First-principles data

Calculations on an Al–B defect pair (AlSi–BSi) in quartz (SiO2) in P3221 with DFT-HSE06 (remark: the host may rearrange around Al_Si–B_Si(0)) yield a complex binding energy for neutral defects (energy cost of separating the pair) of 1.30 eV.
Calculations on an Y–vacancy defect pair (YHf–VO) in monoclinic HfO2 with DFT-HSE06 yield a complex binding energy for Fermi energy at mid-gap (energy cost of separating the pair) of 0.78 eV, a complex binding energy for Fermi energy at the conduction band edge (energy cost of separating the pair) of -0.26 eV and a complex binding energy for neutral defects (energy cost of separating the pair) of 4.09 eV.
With DFT-HSE06, we obtain for Te on Si's site next to interstitial Cl in diamond cubic Si in Fd-3m a complex binding energy for Fermi energy at the valence band edge (energy cost of separating the pair) of -0.57 eV, a complex binding energy for Fermi energy at mid-gap (energy cost of separating the pair) of 0.57 eV, a complex binding energy for Fermi energy at the conduction band edge (energy cost of separating the pair) of 1.10 eV and a complex binding energy for neutral defects (energy cost of separating the pair) of 1.10 eV.
With DFT-HSE06, we obtain for Si on Ge's site next to a vacancy of Ge in alpha-quartz GeO2 in P3121 (remark: Si_Ge–v_Ge(-4) may not be converged; Si_Ge–v_Ge can rearrange into a lower defect; v_Ge(-4) may not be converged; v_Ge can rearrange into a lower defect) a complex binding energy for Fermi energy at the conduction band edge (energy cost of separating the pair) of -0.37 eV.